First-principles data

r²SCAN gives rhombohedral HfTiC [R3m] ((1,1) superlattice) an atomic volume of 15.0 A^3/atom.
HSE06 predicts that triclinic ordered In₀.₂₅Al₀.₅Ga₀.₂₅As₀.₂₅P₀.₂₅Sb₀.₅ [P1] ((1,1) superlattice) has a ΔHf of -0.37 eV atom⁻¹.
PBEsol predicts that RuBi [Pnma] has a ΔHf of 0.35 eV atom⁻¹.
MACE-MPA-0 (machine-learned potential) gives rhombohedral PtAuAg₂ [R-3m] ((1,1) superlattice) a Voigt–Reuss–Hill shear modulus of 36.87 GPa, a Young's modulus (Voigt–Reuss–Hill average) of 101.1 GPa, an elastic stiffness constant C11 of 208.8 GPa, an elastic stiffness constant C12 of 110.4 GPa, an elastic stiffness constant C13 of 88.94 GPa and an elastic stiffness constant C33 of 191.4 GPa.
RPA@r2SCAN gives γ′-TaCo₃ a ΔHf of -0.13 eV atom⁻¹.
HSE06 gives orthorhombic ordered Cs₀.₅Rb₀.₅CuS₀.₅Se₀.₅ [Amm2] ((1,1) superlattice) an effective mass of electrons of 0.42 m0.
r2SCAN+D3(BJ) gives a two-dimensional crystal of WSTe (remark: doubtful) a valence band maximum below the vacuum level of 4.42 eV.
r²SCAN gives orthorhombic CsKTlGaPb₂ [Pmm2] ((1,1) superlattice) an electronic DOS in a window of about ±0.4 eV centered on the Fermi energy of 0.318 states/eV per atom.